Q: What does B3LYP-D4/C-PCM give for the aqueous cleavage of the Si-H bond of Si-H on the dimer of a nine-atom cage cut from Si(100) and capped with H (a cluster model of silicon) by HF (3 further explicit waters, etchant at 1 mol/L, direct path with no adduct) (remark: this method missed its lab check)?
A: The Gibbs free energy at 25 °C of the upper point relative to the lower point (points taken from the ωB97M-V barrier) is 135.2 kJ/mol.